DFT results

* polar Pca2₁ phase of Hf0.5Zr0.5O2 with 3.12 cat.% Ba and 3.12 cat.% W, σ = 0, Hf15Zr15BaWO64 SQS (one configuration), lowest path found for P reversal of 32 f.u., no constraint on the path: r2SCAN (remark: not checked against measurements) switching barrier Eb 30.5 meV per formula unit
* polar Pca2₁ phase of HfO2 with 3.12 cat.% Al and 3.12 cat.% P, σ = 0, Hf30AlPO64 SQS (one configuration), homogeneous P reversal through P4_2/nmc: r2SCAN+rVV10 (remark: not checked against measurements; a more distorted form of the stress-free polar phase is lower; the tetragonal structure is distorted) switching barrier Eb 51.6 meV per formula unit, total energy change on polarization reversal with the dopant configuration frozen -7.5 meV per formula unit, c-axis spontaneous polarization, half the polarization change on switching 44.8 μC/cm2
* wurtzite ZnS, stress-free, lowest unconstrained path found for polarization reversal in 48 formula units: r2SCAN+rVV10 (remark: not checked against measurements) switching barrier Eb 87.8 meV per formula unit
* polar Pca2₁ phase of HfO2 with 6.25 cat.% Al and 6.25 cat.% Nb, (001)-oriented film at -2% epitaxial strain, biaxial, one Hf28Al2Nb2O64 special quasirandom structure, uniform switching through the t-phase: r2SCAN+rVV10 (remark: not checked against measurements; the tetragonal structure is distorted) switching barrier Eb 79.5 meV per formula unit, total energy change on polarization reversal with the dopant configuration frozen 2.8 meV per formula unit, c-axis spontaneous polarization, half the polarization change on switching 57.2 μC/cm2
* polar orthorhombic HfO2 doped with 3.12% Ca (cation-site basis) with both compensating (1.56%) and uncompensated (3.12%) vacancies on the O sites, σ = 0, Hf31CaO61 SQS (one configuration), lowest path found for P reversal of 32 f.u., no constraint on the path: HSE06 on r2SCAN+rVV10 geometries (remark: not checked against measurements; may be too high; the saddle is unconfirmed; may be too low; its saddle is one of uniform reversal; a path that begins at a vacancy wasn't tried) switching barrier Eb 53.0 meV per formula unit
* w-AlN:Y with Y at 8.33% of cation sites, Al44Y4N48 SQS (one configuration), (0001) film strained biaxially by +1%, homogeneous +P to -P or reverse switching through the layered hexagonal structure: HSE06 on r2SCAN+rVV10 geometries (remark: not checked against measurements) switching barrier Eb 331.4 meV per formula unit
* polar orthorhombic (Pca21) ZrO2 with Se on 1.56% of the anion sites, stress-free, Zr32O63Se cell, uniform polarization reversal through the tetragonal structure: LDA (remark: not checked against measurements; the tetragonal structure is distorted) switching barrier Eb 56.3 meV per formula unit, total energy change on polarization reversal with the dopant configuration frozen 0.0 meV per formula unit, c-axis spontaneous polarization, half the polarization change on switching 58.8 μC/cm2
* scandium-doped HfO2 in the polar Pca2_1 phase, Sc on 12.5% of cation sites with compensating V_O on 3.12% of O sites, (111) epitaxial film, biaxial strain of +2%, alloy modelled by one Hf28Sc4O62 SQS, spatially uniform switching where the spacer layers turn polar and the polar layers turn into spacers: r2SCAN+rVV10 (remark: not checked against measurements) switching barrier Eb 49.1 meV per formula unit, total energy change on polarization reversal with the dopant configuration frozen 26.1 meV per formula unit, c-axis spontaneous polarization, half the polarization change on switching 42.1 μC/cm2, Ps along the film normal 23.9 μC/cm2
* polar Pca2₁ phase of HfO2 with 3.12 cat.% Sc and 3.12 cat.% P, σ = 0, Hf30ScPO64 SQS (one configuration), homogeneous P reversal through P4_2/nmc: PBEsol (remark: not checked against measurements; the tetragonal structure is distorted) switching barrier Eb 46.9 meV per formula unit, total energy change on polarization reversal with the dopant configuration frozen -0.1 meV per formula unit, c-axis spontaneous polarization, half the polarization change on switching 48.9 μC/cm2
* europium-doped HfO2 in the polar Pca2_1 phase, Eu on 6.25% of cation sites with compensating V_O on 1.56% of O sites, stress-free, single Hf30Eu2O63 special quasirandom structure, collective polarization reversal through the Pbcm intermediate with oxygen crossing the cation planes: PBEsol (remark: not checked against measurements) switching barrier Eb 159.0 meV per formula unit, total energy change on polarization reversal with the dopant configuration frozen 3.7 meV per formula unit, c-axis spontaneous polarization, half the polarization change on switching 66.9 μC/cm2
* polar orthorhombic (Pca21) Hf0.5Zr0.5O2 with Se on 6.25% of the anion sites, stress-free, one quasi-random Hf16Zr16O60Se4 cell, uniform polarization reversal with the polar and spacer layers swapping roles: PBEsol (remark: not checked against measurements) switching barrier Eb 123.2 meV per formula unit, total energy change on polarization reversal with the dopant configuration frozen 73.9 meV per formula unit, c-axis spontaneous polarization, half the polarization change on switching 51.7 μC/cm2
* polar orthorhombic (Pca21) HfO2 with Er on 6.25% of the cation sites and compensating vacancies on 1.56% of the O sites, (111) film at +2% biaxial strain, one quasi-random Hf30Er2O63 cell, uniform polarization reversal through the tetragonal structure: r2SCAN+rVV10 (remark: not checked against measurements; the tetragonal structure is distorted) switching barrier Eb 46.8 meV per formula unit, total energy change on polarization reversal with the dopant configuration frozen 12.4 meV per formula unit, c-axis spontaneous polarization, half the polarization change on switching 44.1 μC/cm2, Ps along the film normal 25.1 μC/cm2